DFT results

Q: What does r²SCAN give for SnSr [Cmcm, No. 63]?
A: The γ (most stable face and termination) is 0.39 J m-2 and the work function ϕ of the energetically favoured termination of the easiest-to-form crystal face is 2.01 eV.

Q: What does r²SCAN give for the (01-11) surface of Fe5Sn [P-3m1]?
A: The workfunction is 3.99 eV.

Q: What does r²SCAN+rVV10 give for BaCoO₂ [P3₁21, No. 152]?
A: The compression modulus is 94 GPa.

Task: estimate the DD-r²SCANH with spin-orbit coupling result for cubic aluminium arsenide.
Answer: E_g^dir − E_g (DD-r2SCANH) 0.86 eV

Q: What does r²SCAN give for Ca₂In₃Sn₃ [Pmmm, No. 47]?
A: The mass per unit volume is 6.18 g/cm3, the E_compound − E_competing phases is 42 meV atom⁻¹, the atomization energy per atom is 3.04 eV atom⁻¹ and the density of states at the Fermi level is 0.48 per eV per atom.

Q: What does r²SCAN+rVV10 give for GeLi₂MgTe₄ [I4̄, No. 82]?
A: The mass per unit volume is 4.16 g/cm3, the E_compound − E_competing phases is 23 meV atom⁻¹ and the atomization energy per atom is 3.08 eV atom⁻¹.

Q: What does HSE give for AlInTe₄Zn [I4̄, No. 82]?
A: The calculated E_g is 1.91 eV.

Task: estimate the r²SCAN result for PtSnTe [Pca2₁, No. 29].
Answer: rigidity modulus 60 GPa and Young's modulus of elasticity 152 GPa

Q: What does r²SCAN+U+rVV10 give for chalcophanite (ZnMn₃O₇·3H₂O)?
A: The rigidity modulus is 47 GPa and the Young's modulus of elasticity is 121 GPa.

Q: What does HSE06+D3 give for Cd2ZnO3 [Imm2]?
A: The formation energy per atom is -1.16 eV atom⁻¹.

Task: estimate the HSE result for AlF₆Sc [Fm3̄m, No. 225].
Answer: calculated direct band gap 9.22 eV

Task: estimate the r²SCANh result for Cd₃SSe₂ [Cc, No. 9].
Answer: calculated direct band gap 1.71 eV, mass per unit volume 5.30 g/cm3 and E_compound − E_competing phases 4 meV atom⁻¹